DFT results

Crystal  Case  Method  Remark  Result
reaction Ti(Cp)* → Ti(cyclo[CCHCHCHCH])* + H* on Si-terminated C54-TiSi2(111)  -  optB88-vdW//rev-vdW-DF2  this method puts whole depositions too far uphill  reaction energy (each species adsorbed separately) 0.61 eV
Ti(NH)I3 + H → Ti(NH)I2 + HI reaction with all species adsorbed on N/Ti-terminated TiN(100)  -  optB88-vdW//rev-vdW-DF2  this method puts whole depositions too far uphill  reaction energy (each species adsorbed separately) 1.68 eV
H2O(ad) + O(ad) → 2 OH(ad) on Mo5Si3(110) (Si termination)  -  r²SCAN+rVV10//rev-vdW-DF2  not checked against measurements  reaction energy (each species adsorbed separately) -0.39 eV
decomposition of chemisorbed or physisorbed CHNH2 to surface-bound CHNH and H on Al/Ir-terminated IrAl(110)  -  optB88-vdW//rev-vdW-DF2  not checked against measurements  reaction energy (each species adsorbed separately) -0.18 eV
reaction Ru(chd)(CO)3* + O* → Ru(CO)3* + cyclo[CH(O)CH2CH2CHCHCH]* on Ru(0001)  chd: 1,3-cyclohexadiene  rev-vdW-DF2  this method puts whole depositions too far uphill  reaction energy (each species adsorbed separately) 0.28 eV
amorphous SiO2 surface with an OH density of 4.1 nm⁻²  reaction [C11H19O2]* + Mo(CO)6 → [C11H19O2]Mo(CO)5* + CO at a full inhibitor layer of 2,2,6,6-tetramethyl-3,5-heptanedione (enol) (bound by Hthd + OH* → C11H19O2* + H2O; 1.4 per nm²), less one molecule per cell,, 1.45 nm² surface unit cell  ωB97M-V//r²SCAN+rVV10  not checked against measurements; one patch of a glass that a learned potential made; other bonds change too; the slab has a lower form  reaction energy (from the separated reactants to the adsorbed products) 0.86 eV; reaction energy (from the separated reactants to the separated products) 1.12 eV
otherwise H-passivated Ge(001)-2×1 surface  reaction CH3* + H* → CH4(g) (recombinative desorption) at the two atoms of one dimer (Ge-CH3 and Ge-H), surface cell area 2.56 nm²  RPBE//r²SCAN+rVV10  not checked against measurements  reaction energy (to the separated products) 0.37 eV; reaction energy (to the adsorbed products, before desorption) 0.45 eV; desorption energy of the gaseous product -0.08 eV
Cl-covered Ta(110) (3.3 Cl atoms per nm² on the terrace)  etch step *TaCl + *Cl → TaCl2(g) (the Ta is an adatom, and takes Cl from the terrace), surface unit cell of 1.23 nm²  r²SCAN+rVV10  not checked against measurements; the open-shell product is less sure  reaction energy (to the separated products) 5.54 eV; desorption energy of the gaseous product 5.66 eV
H2O(a) + O(a) → 2 OH(a) step at the rhodium (111) surface  -  rev-vdW-DF2  not checked against measurements  reaction energy (each species adsorbed separately) 0.26 eV
surface decomposition of CH3I* to CH3* + I* on the Si termination of Mo3Si(110)  -  RPBE//rev-vdW-DF2  not checked against measurements  reaction energy (each species adsorbed separately) -1.11 eV
reaction cyclo[CH2CHCHCHCHCH]* → C6H6* + H* on Si-terminated tetragonal WSi2(112)  -  optB88-vdW//rev-vdW-DF2  not checked against measurements  reaction energy (each species adsorbed separately) -0.25 eV
the reaction CH3C(N)NC* → CH3CN* + CN* on Al/Co-terminated CoAl(110)  -  rev-vdW-DF2  not checked against measurements; the program warned about an electronic state  reaction energy (each species adsorbed separately) -0.36 eV
breakdown of CH3C(CH2)N already adsorbed on Ni/Si-terminated NiSi(111) into CH3CN* and CH2*  -  RPBE//rev-vdW-DF2  not checked against measurements  reaction energy (each species adsorbed separately) 0.21 eV
amorphous MoO3 with 4.1 OH per nm² (a model of molybdenum's native oxide)  reaction O-[C3H9Si]* + Hf(NMe2)4 → O-Hf(NMe2)3* + [C3H9Si]NMe2 (Hf(NMe2)4 = tetrakis(dimethylamido)hafnium) at a full inhibitor layer of (dimethylamino)trimethylsilane (bound by SiMe3(NMe2) + H* → SiC3H9* + C2H7N; 2.7 per nm²), 1.46 nm² cell  rev-vdW-DF2//r²SCAN+rVV10  not checked against measurements; one patch of a glass that a learned potential made  reaction energy (from the separated reactants to the adsorbed products) 0.36 eV
clean (110) surface of tungsten  reaction Mo(MeCp)(CO)2(NO) → Mo(MeCp)(CO)(NO)* + CO* (Mo(MeCp)(CO)2(NO) = dicarbonyl(methylcyclopentadienyl)(nitrosyl)molybdenum), 1.13 nm² surface unit cell  optB88-vdW//r²SCAN+rVV10  not checked against measurements  reaction energy (from the separated reactants to the adsorbed products) -5.94 eV
amorphous Al2O3 with 7.2 OH per nm²  reaction [C5H7O2]* + Mo(C6H6)2 → [C5H7O2]Mo(C6H6)* + C6H6 at a full inhibitor layer of acetylacetone (enol) (bound by Hacac + OH* → C5H7O2* + H2O; 3.6 per nm²), 1.11 nm² cell  rev-vdW-DF2//r²SCAN+rVV10  not checked against measurements; a structure isn't fully relaxed; one patch of a glass that a learned potential made; the slab has a lower form  reaction energy (from the separated reactants to the separated products) 1.33 eV